Calculated properties

With r2SCAN+rVV10, we obtain for monoclinic YCl$_{3}$ (yttrium(III) chloride) (space group C2/m) a bulk modulus of 13 GPa.
Calculations on spinel magnesium scandium sulfide with r2SCAN+rVV10 yield a bulk modulus of 78 GPa.
With r2SCAN meta-GGA, we obtain for orthorhombic NiGaSn (space group Pnma) a bulk modulus of 102 GPa.
Calculations on tetragonal Cr$_{3}$MnAl$_{2}$ (space group P4mm) with r2SCAN meta-GGA yield a bulk modulus of 93 GPa.
Calculations on InGa7N8 (space group Cm) with r2SCAN meta-GGA yield a bulk modulus of 187 GPa.
Calculations on monoclinic Co$_{5}$Pt$_{7}$ (space group Cm) with r2SCAN meta-GGA yield a bulk modulus of 221 GPa.
With r2SCAN+rVV10, we obtain for Sn2SeS (space group Pmc21) a bulk modulus of 32 GPa.
With r2SCAN meta-GGA, we obtain for TmNiAl2 (space group Cmcm) a bulk modulus of 104 GPa.